Computed values

DFT-PBEsol run on Ni5Al in Cmmm, uniaxial strain ε = -4.5% along [001] finished: volume per atom = 10.6 Å³/atom